Formula, Symmetry, Case, Functional, Remark, E_vac − E_CBM [eV], measured
BiSbSeTe2, P2/m, "sheet, 2 layers", r2SCAN+D3(BJ), -, 4.4, -
orthorhombic SnGeO4(010), "Cmmm, no. 65", 10.0 Å thick, DFT (PBE), -, 6.3, -
cubic cesium hexafluorogermanate(110), "Fm-3m, no. 225", 13.0 Å thick, DFT (PBEsol), -, 2.2, -
orthorhombic antimony sulfide, "Pnma, no. 62", "nanosheet, 2-layer slab", PBE+D3(BJ), -, 4.1, -
monoclinic MoWO4, "Cm, no. 8", "nanosheet, 1-layer-thick film", DFT (r2SCAN), -, 5.6, -
monoclinic Ge2SSe, "P21/m, no. 11", "nanosheet, 1-layer-thick film", rev-vdW-DF2, -, 3.5, -
trigonal antimony triiodide, -, "nanosheet, 1-layer-thick film", rev-vdW-DF2, -, 4.2, -
monoclinic InSb3SeTe5, "Pm, no. 6", "nanosheet, 2-layer slab", PBE+D3(BJ), doubtful, 4.6, -
orthorhombic hafnium germanate(100), "Cmmm, no. 65", 13.1 Å thick, HSE06@PBE, -, 6.5, -
romarchite (tin monoxide), -, "nanosheet, 2-layer slab", DFT (LDA), -, 3.7, "SnO (P4/nmm): electron affinity 3.8 eV (printed film about 4 nm thick, UPS)"
hexagonal germania(0001), -, 5.7 Å thick, HSE06@PBE, -, 5.7, -
hexagonal aluminum monoxycarbide(11-20), "P-6m2, no. 187", 3.5 Å thick, r2SCAN+rVV10, -, 3.2, -
monoclinic SnSrO2(010), "P21/m, no. 11", 6.6 Å thick, DFT (PBEsol), -, 1.8, -
scheelite-type thorium germanate(001), -, 8.6 Å thick, DFT (r2SCAN), -, 2.5, -
monoclinic Sb2STe2(010), "C2/m, no. 12", 8.3 Å thick, DFT (PBE), "doubtful: the cells may differ in a second way, such as a distortion that only some of them made, so their differences needn't come from the stated change", 3.9, -
Bi2Te2S, -, nanosheet, DFT (PBE), -, 4.5, -